* AlB2-type ZrB2 in P6/mmm, +4.5% shear strain between [11-20] and [1-100]: DFT-HSE06 (remark: without LO-TO splitting) top zone-centre optical mode 864 1/cm
* Ga2AlP2As in P-3m1, external pressure of 3 GPa: optPBE-vdW D(E) averaged from about 0.2 eV below to about 0.2 eV above EF 0.435 states/eV per atom
* CaMgZnWO6 in R3: r2SCAN+D3(BJ) low-frequency dielectric constant 20.6
* ZnSiN2 in I-42d: DFT-PBEsol formation energy from the elements -0.90 eV/atom
* In2Ga2S3Se in R3m, +1% equibiaxial strain in (0001): r2SCAN+D3(BJ)+SOC strain energy 1.676 meV per atom, mean in-plane stress σ∥ (positive = tensile) 1.075 GPa
* ZnNiSb2 in P-3m1: HISS calculated energy band gap 0.00 eV
* CuAgAl2Se2Te2 in P1: mBJ calculated energy band gap 1.81 eV
* Y2Co2SiGe in Imma: DFT-HSE06 bulk modulus B0 96 GPa
* Au2HgCl3I in P1: DFT-r2SCAN formation energy from the elements -0.41 eV/atom
* Mg2Zn2S3Te in Amm2, -3.6% [010] uniaxial strain, lateral dimensions fixed: DFT-HSE06 calculated Eg (direct) 2.131 eV, strain energy 9.925 meV per atom, uniaxial tensile stress (negative in compression) -3.823 GPa
* ordered In0.5Al0.5S in I4/mcm: SG4 D(E) averaged from about 0.2 eV below to about 0.2 eV above EF 0.048 states/eV per atom
* Y2H2ClI3 in P3m1: SCAN calculated Eg (direct) 3.633 eV
* In2Al2SbAs3 in Cm: rev-vdW-DF2 atomic volume 27.5 Å^3/atom
* In5NP2As2 in R3m, -1.6% equibiaxial strain in (0001): r2SCAN50 calculated Eg (direct) 1.359 eV, strain energy 6.417 meV per atom, mean in-plane stress σ∥ (positive = tensile) -2.803 GPa
* RuAl7 in P-1: DFT-HSE06 (remark: doubtful: it includes the strain energy of another functional's geometry) formation energy from the elements -0.24 eV/atom
* InGaAl2N4 in I-42m: PET-OMat-S (machine-learned potential) atomic volume 12.1 Å^3/atom